DFT results

## W(110) (clean surface), surface W atom (bonded to H and 10 W, and to C and Ga of the adsorbate; 0.1 Å above the adsorbate-free surface's top heavy atom; one of 2 alike) beside intact adsorbed GaMe3, surface coverage 0.88 nm⁻²
PBEsol ΔSCF on r2SCAN+rVV10 geometries results
remark: its lab check passed, but had no case like this; at best metastable, as a reacted form is lower
core-level W 4f7/2 binding energy (from the Fermi level, calibrated to one measured line): 31.33 eV
core-level W 4f7/2 binding-energy shift (relative to the substrate's own line): -0.06 eV